| crystal | symmetry | functional | result |
|---|---|---|---|
| La2Pt4BiSb3 | P-4m2 | DFT (r2SCAN) | 450 nm reflectance 47 %; 550 nm reflectance 52 %; 633 nm reflectance 51 %; 650 nm reflectance 51 % |
| RbCuHfSe3 | P21/m | r²SCAN+rVV10 | mean Rb Bader volume 27.2 Å3; mean Cu Bader volume 13.6 Å3; mean Hf Bader volume 13.2 Å3; mean Se Bader volume 32.4 Å3 |
| intermetallic MgPt3Zn2 | Cmmm | DFT (r2SCAN) | product of resistivity and electron mean free path along the least favourable axis 14.5 ×10⁻¹⁶ Ω m² |
| Tl2BrCl | P4/mmm | r²SCAN+rVV10 | mean Tl Bader volume 32.6 Å3; mean Br Bader volume 37.4 Å3; mean Cl Bader volume 34.1 Å3 |
| YCm3(PO4)4 | Cm | r²SCAN shifted to the HSE06 gap | index of refraction at 589 nm for light polarized 41° from the c-axis 1.72; refractive index at 589 nm for light polarized along b 1.73; refractive index n at 49° from [100] (λ = 589 nm) 1.79 |
| SrCa2AgN | P4/mmm | r²SCAN+rVV10 | Sr 4d partial density of states at the Fermi level per eV per Sr atom 0.57; Ca 3d partial density of states at the Fermi level per eV per Ca atom 0.39; Ag 4d partial density of states at the Fermi level per eV per Ag atom 0.019; N 2p partial density of states at the Fermi level per eV per N atom 0.18 |
| SrMnSeO6 | P312 | r²SCAN+U | maximum spin moment within an atomic sphere 2.58 μ_B |
| barium zirconium telluride (BaZrTe3) | Pnma | r²SCAN+rVV10 | theoretical smallest direct band-gap energy E_g,dir 0.23 eV; theoretical fundamental gap including spin–orbit effects 0.10 eV |
| cesium rubidium potassium antimonide (CsRb4KSb2) | P-6m2 | r²SCAN+rVV10 | number of 5p electrons per cesium atom in filled states 6.0; occupied Cs 5p band centre relative to the VBM -9.64 eV; number of 4p electrons per rubidium atom in filled states 6.0; occupied Rb 4p band centre relative to the VBM -12.59 eV; number of 3p electrons per potassium atom in filled states 6.0; occupied K 3p band centre relative to the VBM -15.23 eV |
| intermetallic CaPdAu4 | F-43m | DFT (r2SCAN) | number of 4d electrons per palladium atom in filled states 9.7; mean energy of the filled palladium 4d states measured from the Fermi level -1.58 eV; number of 5d electrons per gold atom in filled states 9.7; mean energy of the filled gold 5d states measured from the Fermi level -4.63 eV |
| ordered CdTe0.75Se0.25 | Pmm2 | r²SCAN+rVV10 | elastic tensor component C44 19.7 GPa; elastic tensor component C55 19.7 GPa; elastic tensor component C66 8.1 GPa |
| Y5BiP6 | C2/m | DFT (r2SCAN) | theoretical smallest direct band-gap energy E_g,dir 0.95 eV; theoretical fundamental gap including spin–orbit effects 0.00 eV |